DFT results

1. fluorine substituting for oxygen in amorphous indium zinc oxide with In:Zn = 1:3, on a fourfold-coordinated O site with Zn (1.97, 1.99, 2.06 Å) and In (2.22 Å) neighbors in the pristine host: HSE (remark: a learned potential made the glass; not checked against measurements; one site in one model) (+/−) level's depth below the conduction band minimum -1.83 eV
2. a-HfO2 (6.7 OH/nm²), C atom (bonded to 3 H and N; one of 8 alike) of intact adsorbed Sn(NMe2)4, adsorbed at an areal density of 0.84/nm²: PBEsol ΔSCF on r²SCAN+rVV10 geometries (remark: its lab check passed, but had no case like this; one small patch, and a learned potential made the glass; at best metastable, as a reacted form is lower; a bond of the surface opens) C 1s binding energy (referenced to the vacuum level of the adsorbate-free surface, calibrated to one measured line) 290.39 eV